First-principles data

compound & symmetry & theory & remark & result \\
\hline
CaLaZn & I4mm & SevenNet-l3i5 (machine-learned potential) & - & shear modulus (Hill average) 10.06 GPa; Young's modulus (Hill average) 26.24 GPa; elastic constant C11 43.22 GPa; elastic constant C12 20.58 GPa; elastic constant C13 18.16 GPa; elastic constant C33 20.31 GPa \\
Rb$_{2}$SeI$_{6}$ & Fm$\bar{3}$m & DFT (r2SCAN) & - & shear modulus (Hill average) 5.91 GPa; Young's modulus (Hill average) 15.26 GPa; elastic constant C11 17.23 GPa; elastic constant C12 9.57 GPa; elastic constant C44 7.91 GPa \\
InSnBi & I4mm & PET-OMat-S (machine-learned potential) & - & shear modulus (Hill average) 5.75 GPa; Young's modulus (Hill average) 16.50 GPa; elastic constant C11 45.80 GPa; elastic constant C12 40.16 GPa; elastic constant C13 39.23 GPa; elastic constant C33 57.42 GPa \\
Ga$_{3}$AlAsBi$_{3}$ & Pmm2 & MACE-MPA-0 (machine-learned potential) & - & shear modulus (Hill average) 16.90 GPa; Young's modulus (Hill average) 44.96 GPa; Poisson's ratio (Hill average) 0.330; longitudinal speed of sound in a polycrystal 3.223 km/s; transverse speed of sound in a polycrystal 1.624 km/s; elastic Debye temperature 173.7 K \\
MgAgP & P4/nmm & BEEF-vdW & - & shear modulus (Hill average) 32.98 GPa; Young's modulus (Hill average) 86.33 GPa; elastic constant C11 124.0 GPa; elastic constant C12 39.78 GPa; elastic constant C13 57.99 GPa; elastic constant C33 118.5 GPa \\
Ta4Ru & I4/m & PET-OMat-S (machine-learned potential) & - & shear modulus (Hill average) 69.32 GPa; Young's modulus (Hill average) 187.8 GPa; elastic constant C11 299.5 GPa; elastic constant C12 169.7 GPa; elastic constant C13 173.3 GPa; elastic constant C33 310.3 GPa \\
Pb$_{5}$CdSe$_{6}$ & C2/m & PET-OMat-S (machine-learned potential) & - & shear modulus (Hill average) 21.03 GPa; Young's modulus (Hill average) 54.99 GPa; Poisson's ratio (Hill average) 0.307; longitudinal speed of sound in a polycrystal 3.123 km/s; transverse speed of sound in a polycrystal 1.647 km/s; elastic Debye temperature 178.5 K \\
WRuCoSi$_{3}$ & Pmm2 & PET-OMat-S (machine-learned potential) & - & shear modulus (Hill average) 61.72 GPa; Young's modulus (Hill average) 166.5 GPa; Poisson's ratio (Hill average) 0.349; longitudinal speed of sound in a polycrystal 5.774 km/s; transverse speed of sound in a polycrystal 2.780 km/s; elastic Debye temperature 378.7 K \\
CaFeAs$_{2}$O$_{6}$ & R3 & PET-OMat-S (machine-learned potential) & - & shear modulus (Hill average) 6.60 GPa; Young's modulus (Hill average) 18.29 GPa; elastic constant C11 62.64 GPa; elastic constant C12 40.81 GPa; elastic constant C13 4.70 GPa; elastic constant C33 38.24 GPa \\
ordered ScAgCuIn$_{0.5}$Ga$_{0.5}$ & P$\bar{4}$m2 & PET-MAD-S 1.6 (machine-learned potential) & - & shear modulus (Hill average) 31.76 GPa; Young's modulus (Hill average) 85.33 GPa; elastic constant C11 150.4 GPa; elastic constant C12 39.62 GPa; elastic constant C13 81.25 GPa; elastic constant C33 111.6 GPa \\
Ru$_{5}$Ni$_{3}$ & Cmmm & SevenNet-0 (machine-learned potential) & - & shear modulus (Hill average) 35.06 GPa; Young's modulus (Hill average) 100.5 GPa; Poisson's ratio (Hill average) 0.433; longitudinal speed of sound in a polycrystal 5.204 km/s; transverse speed of sound in a polycrystal 1.784 km/s; elastic Debye temperature 257.9 K \\
NiAl$_{5}$ & P$\bar{3}$m1 & EAM (force field) & - & shear modulus (Hill average) 30.26 GPa; Young's modulus (Hill average) 80.18 GPa; elastic constant C11 139.9 GPa; elastic constant C12 66.89 GPa; elastic constant C13 53.50 GPa; elastic constant C33 86.04 GPa \\
AgCuIn$_{2}$S$_{4}$ & I$\bar{4}$2m & DFT-PBEsol & - & shear modulus (Hill average) 20.99 GPa; Young's modulus (Hill average) 57.24 GPa; elastic constant C11 87.57 GPa; elastic constant C12 64.57 GPa; elastic constant C13 60.78 GPa; elastic constant C33 83.92 GPa \\
MgMn3SeTe3 & Amm2 & MACE-MPA-0 (machine-learned potential) & not the ground state & shear modulus (Hill average) 11.67 GPa; Young's modulus (Hill average) 31.76 GPa; Poisson's ratio (Hill average) 0.361; longitudinal speed of sound in a polycrystal 3.546 km/s; transverse speed of sound in a polycrystal 1.652 km/s; elastic Debye temperature 175.2 K \\
Y2AsP & P4/mmm & SevenNet-0 (machine-learned potential) & - & shear modulus (Hill average) 37.88 GPa; Young's modulus (Hill average) 97.78 GPa; elastic constant C11 125.9 GPa; elastic constant C12 71.41 GPa; elastic constant C13 36.64 GPa; elastic constant C33 160.1 GPa \\
CaGaP$_{2}$O$_{8}$ & C2/m & MACE-MPA-0 (machine-learned potential) & - & shear modulus (Hill average) 37.35 GPa; Young's modulus (Hill average) 93.85 GPa; Poisson's ratio (Hill average) 0.257; longitudinal speed of sound in a polycrystal 5.900 km/s; transverse speed of sound in a polycrystal 3.376 km/s; elastic Debye temperature 479.2 K \\